| Compound | Case | Method | Remark | Impurity segregation energy with respect to the substitutional position in bulk Ir (negative = attractive) [eV] |
|---|---|---|---|---|
| Co segregated at the Σ7 (321)[-111] symmetric tilt grain boundary in fcc Ir | segregation site: most open Ir, boundary area per solute atom = 0.83 nm² | DFT-r2SCAN | this method missed its lab check | 0.02 |
| Mo at the coincidence interface of Ir(111) with β-Si3N4(0001) | substituting on the most open Ir site, one solute atom per 1.60 nm², matched at 25:3 surface cells, rotated by 30°, Si3N4 strained by 3.2% and 3.2% | DFT-r2SCAN | not checked against measurements; an idealized interface, with no sites tried inside the Si3N4 | 0.34 |